Q: What does r²SCAN give for beryllium [P6_3/mmc, No. 194]?
A: The resistivity from phonons at 300 K (along c) is 3.929 μΩ cm, the electron-phonon coupling constant λ is 0.164 and the electrons' mean free path at 300 K is 68.76 nm.
In the lab, Be (P63/mmc) shows a resistivity of 3.58 μΩ cm (single crystal, along c, at standard temperature) and an electron–phonon coupling constant of 0.24 (recommended thermodynamic lambda).